Calculated properties

We ran DFT (PBEsol) on the (100) face of sodium zinc antimonide in P4/nmm, #129 (t_film = 8.8 Å) and found that its CBM depth below vacuum is 3.27 eV. When InGaSSe in Cm is calculated with r2SCAN+D3(BJ), the cell volume per atom is 25.5 Å3/atom. When the neutral point defect V_C in ordered Sn1.5Ge0.5C in I-4m2, #119 (supercell of 30 atoms) is calculated with DFT-LDA, the mean outward displacement of first-shell atoms from the defect site is -0.006 angstrom and the maximum atomic displacement in the host lattice is 0.542 angstrom. When the (10-10) face of Al6 Cu2 Ru1 in P-3m1, #164 (t_film = 3.5 Å) is calculated with DFT (PBE), the surface energy σ is 1.42 J/m^2.